Calculated properties

LDA run on CO₂ [#46], P-on-O substitution (site 2 of 3), x_P = 6.25% finished: computed largest spacing between adjacent energy levels near the Fermi level = 2.614 eV, computed energy gap between occupied and unoccupied states = 0.747 eV
PBEsol run on Li₂TaNbO₆ [#146] (remark: doubtful: it includes the strain energy of another functional's geometry) finished: E_form = -2.7 eV/atom
PBE run on SrTiO3 [Pm], Ca substituting for Sr, 1 in 6 finished: a-axis length = 3.923 Å, b lattice parameter = 3.896 Å, cell length c = 4.023 Å, average of the 12 shortest interatomic distances from the doping site = 2.796 Å, lattice volume change on a per-atom basis = -0.171 %
PBEsol run on Cd₂PCl [#160], Se-on-Cl substitution, at a (0001) biaxial strain of +2.4% (ordered structure's axes), site fraction 1/7 (remark: doubtful) finished: cell length c = 20.30 Å, lattice volume change on a per-atom basis = 1.040 %
r2SCAN+D4 run on In6Te3SeS2, sheet (remark: doubtful) finished: E_vac − E_VBM = 5.9 eV
SCAN run on TiSi, slab model of the (010) surface, thickness of about 10 Å, with substitution of the outermost Ti by Zr finished: DOS near EF (about ±0.2 eV) = 0.576 states/eV per atom
PBEsol run on W4Re3 [I4mm], Ta substituting for W (site 2 of 4), 25% Ta finished: DOS near EF (about ±0.4 eV) = 0.750 states/eV per atom
PBEsol run on Co2NiCu2 [Immm], (001) surface, 6.2 Å film finished: γ_surf = 3.2 J/m²
TPSS run on RbAu [#221], (110)-oriented surface, 11.9 Å slab finished: electron affinity = 2.5 eV
LDA run on InGa₂Al₂Sb₅ [#160], (112̄0)-oriented surface, 4.5 Å slab finished: computed lowest direct band-gap energy E_dir = 1.351 eV
r2SCAN run on Mo3Sb7 [Im-3m], Sn substituting for Sb (7-fold site), 7.14% Sn finished: a-axis length = 9.626 Å, average of the 7 shortest interatomic distances from the doping site = 2.968 Å, lattice volume change on a per-atom basis = 0.180 %
PBEsol run on CaSb₂ [#11], Ge-on-Sb substitution (6-fold site), 1/16 substitution finished: DOS near EF (about ±0.4 eV) = 0.313 states/eV per atom
vdW-DF run on OsRuB₄ [#25], (110)-oriented surface, 12.2 Å slab finished: DOS near EF (about ±0.2 eV) = 0.302 states/eV per atom
PBE+D3(BJ) run on RuPd4AlI2 [I4/mmm], neutral Al vacancy, 32-atom cell finished: avg. 1NN radial relaxation around the defect (+ outward, − inward) = -0.061 Å, greatest distance moved by any host atom = 0.129 Å
r2SCAN run on InGaSb₂ [#156] finished: E_form = -0.2 eV/atom
r2SCAN run on Mg4AsBr3Cl2 [P31m], neutral Mg vacancy (next to 2 As and 3 Br), 30-atom cell finished: total spin moment ms of the cell = 2 μB, maximum local spin moment = 0.365 μB
PBEsol run on TiCrSe₂ [#164], (112̄0)-oriented surface, 7.1 Å slab finished: WF = 4.2 eV
SevenNet-0 (machine-learned potential) run on CsMgBr₃ [#166] finished: second-order elastic constant C44 = 5.55 GPa, Γ-point frequency of the computational cell's topmost phonon branch = 253.7 cm^-1, Voigt-Reuss-Hill Poisson ratio ν_VRH = 0.301, polycrystalline P-wave velocity = 2.576 km s⁻¹, transverse wave speed cT in a polycrystalline solid = 1.374 km s⁻¹, Debye temperature from elastic wave velocities = 141.2 K
HSE06@PBE run on Cd₂ZnS₂Se [#44], (010)-oriented surface, 12.2 Å slab finished: computed lowest direct band-gap energy E_dir = 2.385 eV
PBEsol run on TiNbB₂ [#38], (010)-oriented surface, 9.8 Å slab finished: DOS near EF (about ±0.2 eV) = 0.635 states/eV per atom
PBEsol run on L21 Ni₂MnSn, (110)-oriented surface, 8.4 Å slab finished: ⟨dNN⟩ = 2.504 Å, slab thickness between the outermost nuclei = 6.939 Å, minimum interatomic distance = 2.454 Å
PBE run on Au₂O₃ [#43], (010)-oriented surface, 12.8 Å slab (remark: doubtful: it includes the strain energy of another functional's geometry) finished: γ_surf = 1.3 J/m²
PBE run on Ag₃In [#65], neutral Ag self-interstitial, +0.5% biaxial (110) strain, 32-atom supercell, In-rich conditions (remark: doubtful: it includes the strain energy of another functional's geometry) finished: formation energy E_f = 3.2 eV
PBE run on TiTaSi₄ [#22], (110)-oriented surface, 8.3 Å slab finished: γ_surf = 2.4 J/m²